Computed values

Calculations on a (101) slab of ZrNiSn in Pnma with r²SCAN yield a work function of 4.2 eV.
With GGA-PBEsol, we obtain for a (110) slab of NbMo2O3 in P4/mmm a work function of 3.1 eV.
With r²SCAN, we obtain for the (100) surface of L10 CoPt in P4/mmm a work function of 4.7 eV.
Calculations on the (100) surface of W2Ge3Si in P-4m2 with r²SCAN yield a work function of 4.9 eV.
With r2SCAN+rVV10, we obtain for a (0001) slab of RhPt2 in P-3m1 a work function of 5.4 eV.
With r²SCAN, we obtain for a (100) slab of Li8Mg in I4/mmm a work function of 3.0 eV.
With r²SCAN, we obtain for a (02-21) slab of CoMnTe2 in P-3m1 a work function of 4.8 eV.
Calculations on a (10-14) slab of PdAg in R-3m with r²SCAN yield a work function of 4.8 eV.